DFT results

a 6-atom Au cluster on bare Si(100), with buckled dimers (p(2×2)), lowest form found, unreacted with the surface by rev-vdW-DF2 (remark: the same calculation in r2SCAN+rVV10 missed its lab check; a larger cell may hold a lower, longer shape; rests on an intact structure that is metastable against reacting with the surface) → energy per atom relative to the bulk metal -0.09 eV, binding energy per atom against free atoms (positive if bound) 3.46 eV, energy to split into adsorbed clusters of 4 and 2 atoms 0.57 eV, energy to split into adsorbed clusters of 3 and 3 atoms 0.90 eV